At the r²SCAN+rVV10 level, SnPdSc in F4̄3m shows a D(E) averaged from about 0.2 eV below to about 0.2 eV above EF of 0.858 states/eV per atom and a Fermi velocity averaged over the Fermi surface of 3.724 10⁵ m/s.